HSE gives Te (space group Pm-3m) (started as Pm-3m) a computed band gap of 0.00 eV. In the lab, Te (hexagonal, P3121) shows a band gap of 0.33 eV.

r²SCAN gives Sn2Si5Ge7 (space group Imm2) (Imm2 ordering, 29% unlike pairs) a computed band gap of 0.18 eV.

GW (G₀W₀@PBE) gives cubic perovskite TiBaO3 a computed band gap of 3.18 eV. As measured, TiBaO3 (Pm-3m) has a band gap of 3.41 eV (thermal gap from high-temperature equilibrium conductivity (above 600 C), conductivity minimum vs PO2).

HSE gives CsPbClI2 (space group Pmmm) (at 1 GPa) a computed band gap of 3.08 eV.